First-principles data

At the r2SCAN level, ZnSiP₂ (010) (space group Pca2₁) shows an E_vac − E_VBM of 5.78 eV. According to r2SCAN, Tl₂TiO₃ (101) (space group Pnma) has an E_vac − E_VBM of 4.78 eV. According to r2SCAN, ZnBeTe₂ (100) (space group Pmn2₁) has an E_vac − E_VBM of 5.55 eV. According to r2SCAN+rVV10, Li₂MgCl₄ (201) (space group Cmmm) has an E_vac − E_VBM of 7.68 eV. According to r2SCAN+rVV10, RuSbI (100) (space group P2₁3) has an E_vac − E_VBM of 4.70 eV. At the r2SCAN level, orthorhombic Sr₂Ge (001) (space group Pnma) shows an E_vac − E_VBM of 2.47 eV. At the r2SCAN level, a (101)-oriented surface of keatite (SiO₂) shows an E_vac − E_VBM of 6.98 eV. In the lab, SiO2 (amorphous) shows an ionisation energy of 9.4 eV. At the r2SCAN level, Sc₇N₉ (001) (space group P4/mmm) shows an E_vac − E_VBM of 3.60 eV. At the r2SCAN level, the (120) surface of Be3GePN5 (space group Pna21) shows an E_vac − E_VBM of 5.71 eV. At the r2SCAN level, the (001) surface of AgHg2InS4 (space group I-42m) shows an E_vac − E_VBM of 5.73 eV. At the r2SCAN level, the (010) surface of HgZn17PdTe18 (space group Pmn21) shows an E_vac − E_VBM of 4.89 eV. At the r2SCAN+rVV10 level, Li₂Ca₆Mg₃ZrS₁₂ (132) (space group C2/m) shows an E_vac − E_VBM of 5.37 eV. According to r2SCAN+D4, Sb (0001) (space group P3̄m1) has an E_vac − E_VBM of 4.31 eV. According to r2SCAN, Na₄BiNb₃O₁₂ (0001) (space group R3̄) has an E_vac − E_VBM of 5.67 eV. According to r2SCAN, BeZn₂Si₃As₆ (010) (space group Fdd2) has an E_vac − E_VBM of 5.41 eV. At the r2SCAN+U level, beta-MoO₃ (001) (space group P2₁/c) shows an E_vac − E_VBM of 7.99 eV. As measured, MoO3 (Pnma) has an ionisation energy of 9.5 eV. At the r2SCAN level, ZnB₁₂C₂ (101) (space group Imma) shows an E_vac − E_VBM of 4.85 eV. According to r2SCAN+rVV10, ZnBe₃Te₄ (112̄0) (space group P3m1) has an E_vac − E_VBM of 5.38 eV. At the r2SCAN+rVV10 level, the (100) surface of VO2F (space group P21/c) shows an E_vac − E_VBM of 8.97 eV. At the r2SCAN+rVV10 level, CaO₂ (001) (space group I4/mmm) shows an E_vac − E_VBM of 5.67 eV. According to r2SCAN, the (001) surface of Cs2Mo2O7 (space group P-1) has an E_vac − E_VBM of 7.15 eV. At the r2SCAN+rVV10 level, HgCdF₄ (101) (space group P4/mmm) shows an E_vac − E_VBM of 8.17 eV. According to r2SCAN, Te₂O₅ (001) (space group P2₁) has an E_vac − E_VBM of 7.45 eV. According to r2SCAN, the (110) surface of tetragonal SiS2 (space group I-42d) has an E_vac − E_VBM of 7.03 eV.